Within r2SCAN+rVV10, a single adatom of Co on the Ru(0001) substrate capped with one pseudomorphic Cu layer (remark: the added element's arrangement is assumed) is found to have a distance to the nearest Cu atom (at the easiest hop's saddle) of 2.30 Å, a height above the clean surface's outermost atom (at the easiest hop's saddle) of 1.67 Å, a Bader charge (at the easiest hop's saddle) of 0.13 e and a magnitude of its Hirshfeld spin moment (at the easiest hop's saddle) of 2.16 μB.

Within r2SCAN+rVV10, a single Mo adatom on Cu(100) with Zn in a quarter of its top layer (remark: the added element's arrangement is assumed) is found to have a distance to the nearest Cu atom (at the easiest hop's saddle) of 2.49 Å, a height above the clean surface's outermost atom (at the easiest hop's saddle) of 2.07 Å, a Bader charge (at the easiest hop's saddle) of 0.31 e and a magnitude of its Hirshfeld spin moment (at the easiest hop's saddle) of 4.47 μB.